{"formula": "pre-reaction complex of the gas-phase protolysis SiHCl2OH + H2O → SiCl2(OH)2 + H2", "case": "spin singlet", "xc": "PBE0-D3(BJ)//ωB97X-D3(BJ)", "remark": "not checked against measurements", "H_rel (298 K, separated reactants as zero) [kJ mol⁻¹]": -29.8}
{"formula": "pre-reactive complex in the gas-phase insertion reaction of WOF4 with SiF2 to give WO(SiF3)F3", "case": "spin singlet", "xc": "PW6B95-D3(BJ)//ωB97X-D3(BJ)", "remark": "not checked against measurements", "H_rel (298 K, separated reactants as zero) [kJ mol⁻¹]": -38.7}
{"formula": "the reactant complex of the gas-phase abstraction Sc(acac)3 + CH3 → Sc(CH3C(O)CHC(CH2)O)(acac)2 + CH4", "case": "doublet; acac: acetylacetonate", "xc": "PW6B95-D3(BJ)//ωB97X-D3(BJ)", "remark": "not checked against measurements", "H_rel (298 K, separated reactants as zero) [kJ mol⁻¹]": -8.7}
{"formula": "the product complex of the gas-phase protolysis Ta(N(CH3)2)5 + CH3OH → Ta(N(CH3)2)4(CH3O) + HN(CH3)2", "case": "singlet", "xc": "ωB97M-V//ωB97X-D3(BJ)", "remark": "not checked against measurements", "H_rel (298 K, separated reactants as zero) [kJ mol⁻¹]": -120.5}
{"formula": "intermediate of the gas-phase ligand exchange Ti(CH3)2Cp2 + AlCl3 → Ti(CH3)2CpCl + AlCpCl2", "case": "in the singlet state, with the new bonds and those yet to be cleaved", "xc": "PBE0-D3(BJ)//ωB97X-D3(BJ)", "remark": "not checked against measurements", "H_rel (298 K, separated reactants as zero) [kJ mol⁻¹]": -21.4}
{"formula": "reactant complex of the gas-phase oxidative addition Ru(CH3)Cp(CO) + H2O → RuH(CH3)Cp(OH)(CO)", "case": "spin singlet", "xc": "PW6B95-D3(BJ)//ωB97X-D3(BJ)", "remark": "not checked against measurements", "H_rel (298 K, separated reactants as zero) [kJ mol⁻¹]": -58.4}
{"formula": "reactant-side complex (gas-phase oxidative addition, Ru(CH2CHCH2)2 + CH3CH2I → Ru(CH2CHCH2)2(C2H5)I)", "case": "spin singlet", "xc": "PBE0-D3(BJ)//ωB97X-D3(BJ)", "remark": "not checked against measurements", "H_rel (298 K, separated reactants as zero) [kJ mol⁻¹]": -81.6}
{"formula": "post-reaction complex for the gas-phase ligand metathesis Pt(CH3)Cl(CO)2 + Al(CH3)3 → Pt(CH3)2(CO)2 + Al(CH3)2Cl", "case": "spin singlet", "xc": "PW6B95-D3(BJ)//ωB97X-D3(BJ)", "remark": "not checked against measurements", "H_rel (298 K, separated reactants as zero) [kJ mol⁻¹]": -122.6}
{"formula": "reactant complex for gas-phase abstraction from Hf(CH3O)4 by atomic oxygen to give Hf(CH3O)3(HCHO) and OH", "case": "spin multiplicity 3", "xc": "r2SCAN-D4//ωB97X-D3(BJ)", "remark": "not checked against measurements", "H_rel (298 K, separated reactants as zero) [kJ mol⁻¹]": -81.5}
{"formula": "product complex (PC) for RuH(O)F3 + H2 → RuH2(O)F2 + HF (protolysis, gas phase)", "case": "spin singlet", "xc": "PW6B95-D3(BJ)//ωB97X-D3(BJ)", "remark": "not checked against measurements; a species has a lower, rearranged form", "H_rel (298 K, separated reactants as zero) [kJ mol⁻¹]": -71.3}
{"formula": "product complex of the gas-phase protolysis Co(EtCp)2 + HCl → Co(EtCp)Cl + EtCpH", "case": "doublet; EtCpH: 1-ethylcyclopentadiene", "xc": "r2SCAN-D4//ωB97X-D3(BJ)", "remark": "not checked against measurements", "H_rel (298 K, separated reactants as zero) [kJ mol⁻¹]": -41.6}
{"formula": "reactant complex (RC) for the ligand-exchange reaction Ti(CH3)2I2 + Al(CH3)3 → Ti(CH3)3I + Al(CH3)2I in the gas phase", "case": "spin singlet", "xc": "ωB97M-V//ωB97X-D3(BJ)", "remark": "not checked against measurements", "H_rel (298 K, separated reactants as zero) [kJ mol⁻¹]": -27.6}
{"formula": "initial complex formed by ReCl5 and SiH4 en route to Re(SiH3)Cl4 and HCl via gas-phase silylation", "case": "spin multiplicity 3", "xc": "ωB97M-V//ωB97X-D3(BJ) (ωB97X-V for some structures)", "remark": "not checked against measurements; strong spin-orbit coupling is left out", "H_rel (298 K, separated reactants as zero) [kJ mol⁻¹]": 0.8}
{"formula": "intermediate of the gas-phase ligand exchange MgCp2 + AlH3 → MgHCp + AlH2Cp", "case": "in the singlet state, with the new bonds and those yet to be cleaved", "xc": "r2SCAN-D4//ωB97X-D3(BJ)", "remark": "not checked against measurements", "H_rel (298 K, separated reactants as zero) [kJ mol⁻¹]": -93.7}
{"formula": "reactant-side complex (gas-phase oxidative addition, RhCl(CO)2 + HF → RhHClF(CO)2)", "case": "spin singlet", "xc": "r2SCAN-D4//ωB97X-D3(BJ)", "remark": "not checked against measurements", "H_rel (298 K, separated reactants as zero) [kJ mol⁻¹]": -80.6}
{"formula": "intermediate of the gas-phase ligand exchange YCp3 + Al(CH3)3 → Y(CH3)Cp2 + Al(CH3)2Cp", "case": "in the singlet state, with the new bonds and those yet to be cleaved", "xc": "PBE0-D3(BJ)//ωB97X-D3(BJ)", "remark": "not checked against measurements", "H_rel (298 K, separated reactants as zero) [kJ mol⁻¹]": -33.3}